Simulation summary

A substitutional carbon impurity at the arsenic site (C$_{\mathrm{As}}$) in zinc-blende GaAs (#216) (charge -1, atom: As with 4 Ga at 2.45 to 2.52 Å, 3.9 Å from the defect) was studied in r2SCAN ΔSCF (remark: such values missed their lab check; one k-point can split like atoms by about 0.3 eV), where its As 3d core-level binding energy shift from the defect-free crystal equals -0.29 eV, its As 3d BE shift due to initial-state effects, relative to the perfect lattice equals -0.28 eV and its final-state relaxation contribution to the As 3d BE shift from the perfect-lattice value equals -0.01 eV.